Q: What does r2SCAN+SOC give for hole carriers in RuAsP (No. 31) (remark: The undoped crystal's own electrons and holes change the coefficient by 10 μV/K or more up to 10¹⁹ per cm³ at 600 K and up to 10²⁰ at 900 K, and the second set's often at heavier doping and lower temperature too. Those values hang on the gap, and on giving electrons and holes the same relaxation time. r2SCAN usually makes a gap too narrow. HSE06 gives these bands a gap of 0.95 eV)?
A: The thermoelectric power (TEP) at 300 K with doping of 1e+18 per cubic centimetre is 528 μV K⁻¹, the thermoelectric power (TEP) at 300 K with doping of 1e+19 per cubic centimetre is 335 μV K⁻¹, the thermoelectric power (TEP) at 300 K with doping of 1e+20 per cubic centimetre is 174 μV K⁻¹ and the thermoelectric power (TEP) at 300 K with doping of 1e+21 per cubic centimetre is 78 μV K⁻¹.

Q: What does r2SCAN give for wurtzite BeS?
A: The maximum longitudinal piezoelectric coefficient e_33* is 0.31 C m⁻², the maximum longitudinal piezoelectric coefficient d_33* is 1.6 pC/N, the max. shear d coefficient is 2.0 pC/N, the absolute hydrostatic piezoelectric constant d_h is 0.4 pC/N, the highest longitudinal piezoelectric coefficient g is 23.8 mV m/N and the square of the maximum thickness-mode electromechanical coupling factor is 0.7 %.

Q: What does r2SCAN+rVV10 give for AsP5 (No. 8)?
A: The vibrational free energy at 50 K is 49 meV per atom, the vibrational free energy at 100 K is 47 meV per atom, the vibrational free energy at 200 K is 34 meV per atom, the vibrational free energy at 298 K is 12 meV per atom, the vibrational free energy at 600 K is -94 meV per atom and the vibrational free energy at 1000 K is -291 meV per atom.

Task: estimate the r2SCAN result for ScSbO4 (No. 65).
Answer: energy above the ground-state hull 0.0 meV per atom, E_coh per atom 5.54 eV atom⁻¹, volumetric mass density 5.38 g cm⁻³ and formation energy with SOC -2.547 eV atom⁻¹

Q: What does r2SCAN+rVV10 give for Zn(AsF6)2 (No. 2)?
A: The ω_max is 790 1/cm, the highest Γ-point LO phonon wavenumber is 790 1/cm, the mean vibrational frequency is 346 1/cm, the Debye temperature Θ_D based on the mean phonon frequency ⟨ω⟩ is 664 K, the largest phonon band gap is 78 1/cm and the E_ZPE is 64.4 meV per atom.

Task: estimate the r2SCAN+SOC result for Ruddlesden-Popper Ba2ZrS4 (remark: The undoped crystal's own electrons and holes change the coefficient by 10 μV/K or more up to 10¹⁹ per cm³ at 900 K, and the second set's often at heavier doping and lower temperature too. Those values, of which some even have their sign reversed, hang on the gap, and on giving electrons and holes the same relaxation time. r2SCAN usually makes a gap too narrow. HSE06 gives these bands a gap of 1.35 eV).
Answer: undoped Seebeck coefficient at 600 K -502 μV K⁻¹ and undoped Seebeck coefficient at 900 K -377 μV K⁻¹

Q: What does HSE06+SOC give for conduction electrons in SrHfO3 (No. 167)?
A: The thermoelectric power (TEP) at 900 K with doping of 1e+18 per cubic centimetre is -666 μV K⁻¹, the thermoelectric power (TEP) at 900 K with doping of 1e+19 per cubic centimetre is -468 μV K⁻¹, the thermoelectric power (TEP) at 900 K with doping of 1e+20 per cubic centimetre is -280 μV K⁻¹ and the thermoelectric power (TEP) at 900 K with doping of 1e+21 per cubic centimetre is -129 μV K⁻¹.

Task: estimate the r2SCAN+rVV10 result for BaSrS2 (No. 166) (T = 300 K).
Answer: wavenumber below which vibrational modes carry 50% of the heat current 49 1/cm and wavenumber below which vibrational modes carry 90% of the heat current 123 1/cm

Q: What does r2SCAN give for Sr6Ta2O11 (No. 1) (remark: signs depend on the cell's orientation)?
A: The r22^ion is -0.53 pm/V, the r21^ion is -0.39 pm/V, the r62^ion is -0.31 pm/V, the r61^ion is -0.21 pm/V, the r32^ion is 0.11 pm/V and the r23^ion is -0.26 pm/V.

Q: What does r2SCAN+U give for Sr2CoReO6 (R-3)?
A: The closest Re–O contact distance is 1.91 Å, the closest Co–O contact distance is 2.07 Å and the closest Sr–O contact distance is 2.56 Å.

Task: estimate the r2SCAN result for Ca2HfO4 (No. 61) (remark: without LO-TO splitting).
Answer: highest Γ-point phonon frequency 758 1/cm

Q: What does r2SCAN give for ThNiSn (F-43m)?
A: The ω_max is 165 1/cm, the highest Γ-point LO phonon wavenumber is 160 1/cm, the mean vibrational frequency is 122 1/cm, the Debye temperature Θ_D based on the mean phonon frequency ⟨ω⟩ is 233 K, the largest phonon band gap is 0 1/cm and the E_ZPE is 22.6 meV per atom.

Q: What does PBEsol+SOC give for FeB-type HfSi (Pnma)?
A: The electron-phonon resistivity at 300 K is 24 μΩ-cm.

Q: What does r2SCAN+SOC give for holes in Zn2(BO3)(OH) (P21)?
A: The max. power factor/τ (T = 300 K) is 24 ×10¹⁰ W/(m K² s), the max. power factor/τ (T = 600 K) is 35 ×10¹⁰ W/(m K² s) and the max. power factor/τ (T = 900 K) is 36 ×10¹⁰ W/(m K² s).

Task: estimate the r2SCAN and r2SCAN+rVV10 result for Ba2HfSe3S (No. 71).
Answer: highest polar longitudinal optical phonon frequency 411 1/cm

Q: What does r2SCAN+U give for Rb2NaCoF6 (No. 71)?
A: The energy above the ground-state hull is 0.0 meV per atom and the volumetric mass density is 4.11 g cm⁻³.